Calculated properties

PbRhTeO6 in P-31c; DFT (r2SCAN); compression modulus: 95 GPa
trigonal YInTeO6 in P-31c; DFT (r2SCAN); compression modulus: 148 GPa
monoclinic silver oxalate in P2_1/c; DFT (r2SCAN); compression modulus: 51 GPa
orthorhombic Ti3Mo2Ir in Cmmm; DFT (r2SCAN); compression modulus: 205 GPa